Computed values

[DFT-r2SCAN] SrMgRhGe2 in I-4m2: ħω_p (intraband, unscreened) = 4.11 eV, energy of the lowest plasmon mode = 14.39 eV, percentage of solar radiation absorbed by an opaque slab = 47 %, visible light transmittance of a 10 nm film = 34 %, width of the hyperbolic region = 0.00 eV, average interband ε₂ between 800 and 2500 nm = 23
[DFT-r2SCAN] AlTi3 in Pm-3n: ħω_p (intraband, unscreened) = 2.40 eV, energy of the lowest plasmon mode = 16.40 eV, −ε1/ε2 at 633 nm = 0.38, percentage of solar radiation absorbed by an opaque slab = 37 %, visible light transmittance of a 10 nm film = 24 %, average interband ε₂ between 800 and 2500 nm = 49
[DFT-r2SCAN] Y2RhAuGa4 in Amm2: ħω_p (intraband, unscreened) = 3.97 eV, smallest principal Drude plasma energy ħω_p = 3.33 eV, energy of the lowest plasmon mode = 14.19 eV, percentage of solar radiation absorbed by an opaque slab = 45 %, visible light transmittance of a 10 nm film = 25 %, width of the hyperbolic region = 0.00 eV
[DFT-r2SCAN] Au4PdIr3La8 in R-3m: ħω_p (intraband, unscreened) = 3.44 eV, smallest principal Drude plasma energy ħω_p = 3.25 eV, energy of the lowest plasmon mode = 11.17 eV, −ε1/ε2 at 633 nm = 0.91, percentage of solar radiation absorbed by an opaque slab = 43 %, visible light transmittance of a 10 nm film = 44 %
[DFT-r2SCAN] MgCu4Sn-type Ni4MgNd: ħω_p (intraband, unscreened) = 3.33 eV, energy of the lowest plasmon mode = 10.81 eV, −ε1/ε2 at 633 nm = 0.57, percentage of solar radiation absorbed by an opaque slab = 38 %, visible light transmittance of a 10 nm film = 28 %, average interband ε₂ between 800 and 2500 nm = 50
[DFT-r2SCAN] RhMnHf2 in P4/mmm: ħω_p (intraband, unscreened) = 4.39 eV, smallest principal Drude plasma energy ħω_p = 3.78 eV, energy of the lowest plasmon mode = 13.53 eV, percentage of solar radiation absorbed by an opaque slab = 45 %, visible light transmittance of a 10 nm film = 17 %, width of the hyperbolic region = 0.00 eV
[DFT-r2SCAN] ScTi2InC in P4/mmm: ħω_p (intraband, unscreened) = 2.81 eV, smallest principal Drude plasma energy ħω_p = 2.36 eV, energy of the lowest plasmon mode = 14.57 eV, percentage of solar radiation absorbed by an opaque slab = 52 %, visible light transmittance of a 10 nm film = 20 %, width of the hyperbolic region = 0.00 eV
[DFT-r2SCAN] Ru2AlB2 in I4/mmm: ħω_p (intraband, unscreened) = 4.98 eV, smallest principal Drude plasma energy ħω_p = 0.66 eV, energy of the lowest plasmon mode = 1.64 eV, spectral width of the transmission window above the plasmon = 0.00 eV, percentage of solar radiation absorbed by an opaque slab = 49 %, visible light transmittance of a 10 nm film = 35 %
[DFT-r2SCAN] InZr3N in C2/m: ħω_p (intraband, unscreened) = 2.63 eV, smallest principal Drude plasma energy ħω_p = 1.46 eV, energy of the lowest plasmon mode = 14.43 eV, percentage of solar radiation absorbed by an opaque slab = 45 %, visible light transmittance of a 10 nm film = 20 %, width of the hyperbolic region = 0.00 eV
[r2SCAN+rVV10] Bi2MgCa in I4/mmm: ħω_p (intraband, unscreened) = 4.38 eV, smallest principal Drude plasma energy ħω_p = 0.50 eV, energy of the lowest plasmon mode = 1.67 eV, spectral width of the transmission window above the plasmon = 0.00 eV, percentage of solar radiation absorbed by an opaque slab = 50 %, visible light transmittance of a 10 nm film = 36 %
[DFT-r2SCAN] In2Zr6C in P4/mmm: ħω_p (intraband, unscreened) = 2.81 eV, energy of the lowest plasmon mode = 15.98 eV, percentage of solar radiation absorbed by an opaque slab = 46 %, visible light transmittance of a 10 nm film = 21 %, width of the hyperbolic region = 0.00 eV, average interband ε₂ between 800 and 2500 nm = 31
[DFT-r2SCAN] DySe in Fm-3m: ħω_p (intraband, unscreened) = 6.68 eV, energy of the lowest plasmon mode = 2.82 eV, spectral width of the transmission window above the plasmon = 0.00 eV, −ε1/ε2 at 633 nm = 3.0, percentage of solar radiation absorbed by an opaque slab = 27 %, visible light transmittance of a 10 nm film = 78 %
[DFT-r2SCAN] Al3PdSc3Si2 in P-62m: ħω_p (intraband, unscreened) = 3.16 eV, smallest principal Drude plasma energy ħω_p = 2.59 eV, energy of the lowest plasmon mode = 15.84 eV, percentage of solar radiation absorbed by an opaque slab = 48 %, visible light transmittance of a 10 nm film = 20 %, width of the hyperbolic region = 0.00 eV
[DFT-r2SCAN] InAg4Sc2 in R-3m: ħω_p (intraband, unscreened) = 4.48 eV, smallest principal Drude plasma energy ħω_p = 4.22 eV, energy of the lowest plasmon mode = 10.45 eV, −ε1/ε2 at 633 nm = 0.04, percentage of solar radiation absorbed by an opaque slab = 43 %, visible light transmittance of a 10 nm film = 30 %
[DFT-r2SCAN] HfCo5 in P6/mmm: ħω_p (intraband, unscreened) = 4.31 eV, smallest principal Drude plasma energy ħω_p = 4.04 eV, energy of the lowest plasmon mode = 15.09 eV, −ε1/ε2 at 633 nm = 0.13, percentage of solar radiation absorbed by an opaque slab = 35 %, visible light transmittance of a 10 nm film = 18 %
[DFT-r2SCAN] Pd6MgSb2 in C2/m: ħω_p (intraband, unscreened) = 5.09 eV, smallest principal Drude plasma energy ħω_p = 4.46 eV, −ε1/ε2 at 633 nm = 0.44, percentage of solar radiation absorbed by an opaque slab = 38 %, visible light transmittance of a 10 nm film = 36 %, width of the hyperbolic region = 0.00 eV
[DFT-r2SCAN] Pt6Cr2B in Fm-3m: ħω_p (intraband, unscreened) = 4.11 eV, energy of the lowest plasmon mode = 21.62 eV, −ε1/ε2 at 633 nm = 0.05, percentage of solar radiation absorbed by an opaque slab = 37 %, visible light transmittance of a 10 nm film = 15 %, average interband ε₂ between 800 and 2500 nm = 36
[DFT-r2SCAN] SnRh3La2 in R-3m: ħω_p (intraband, unscreened) = 4.20 eV, smallest principal Drude plasma energy ħω_p = 3.78 eV, energy of the lowest plasmon mode = 12.22 eV, −ε1/ε2 at 633 nm = 0.07, percentage of solar radiation absorbed by an opaque slab = 43 %, visible light transmittance of a 10 nm film = 25 %
[DFT-r2SCAN] YPt2Ga2 in P4/nmm: ħω_p (intraband, unscreened) = 4.30 eV, smallest principal Drude plasma energy ħω_p = 2.71 eV, energy of the lowest plasmon mode = 14.19 eV, −ε1/ε2 at 633 nm = 0.46, percentage of solar radiation absorbed by an opaque slab = 38 %, visible light transmittance of a 10 nm film = 36 %
[DFT-r2SCAN] Ir12Sr2Si7 in P-3: ħω_p (intraband, unscreened) = 2.46 eV, smallest principal Drude plasma energy ħω_p = 1.87 eV, energy of the lowest plasmon mode = 20.68 eV, percentage of solar radiation absorbed by an opaque slab = 45 %, visible light transmittance of a 10 nm film = 23 %, width of the hyperbolic region = 0.00 eV
[DFT-r2SCAN] CuZrMg in P-62m: ħω_p (intraband, unscreened) = 2.50 eV, smallest principal Drude plasma energy ħω_p = 2.03 eV, energy of the lowest plasmon mode = 13.92 eV, −ε1/ε2 at 633 nm = 0.51, percentage of solar radiation absorbed by an opaque slab = 38 %, visible light transmittance of a 10 nm film = 28 %
[DFT-r2SCAN] IrScY in P-62m: ħω_p (intraband, unscreened) = 2.59 eV, smallest principal Drude plasma energy ħω_p = 2.47 eV, energy of the lowest plasmon mode = 12.61 eV, percentage of solar radiation absorbed by an opaque slab = 49 %, visible light transmittance of a 10 nm film = 29 %, width of the hyperbolic region = 0.00 eV
[DFT-r2SCAN] PtRhNiHf in Pmmm: ħω_p (intraband, unscreened) = 4.20 eV, smallest principal Drude plasma energy ħω_p = 3.74 eV, energy of the lowest plasmon mode = 13.83 eV, percentage of solar radiation absorbed by an opaque slab = 46 %, visible light transmittance of a 10 nm film = 14 %, width of the hyperbolic region = 0.00 eV
[DFT-r2SCAN] TaHf3N2 in Cmcm: ħω_p (intraband, unscreened) = 4.25 eV, smallest principal Drude plasma energy ħω_p = 3.28 eV, energy of the lowest plasmon mode = 18.84 eV, percentage of solar radiation absorbed by an opaque slab = 48 %, visible light transmittance of a 10 nm film = 33 %, width of the hyperbolic region = 0.00 eV